compound & space group & system & functional & result \\
\hline
Hg3S2Se & P3m1, #156 & - & Stillinger-Weber (force field) & lowest optical-branch frequency at the BZ center (negative for an imaginary mode) 24.52 cm^-1 \\
CoCuIn3 & P3m1, #156 & - & MACE-MPA-0 (machine-learned potential) & lowest optical-branch frequency at the BZ center (negative for an imaginary mode) 84.70 cm^-1 \\
TiMoN2 & P63/mmc, #194 & at 16 GPa & DFT (PBEsol) & lowest optical-branch frequency at the BZ center (negative for an imaginary mode) 143.5 cm^-1 \\
In2GaAl2P5 & R3m, #160 & uniaxially strained by +2.4% along [1-100] & r2SCAN meta-GGA & lowest optical-branch frequency at the BZ center (negative for an imaginary mode) 44.67 cm^-1; average high-frequency dielectric constant 8.680; directionally averaged long-wavelength refractive index 2.946 \\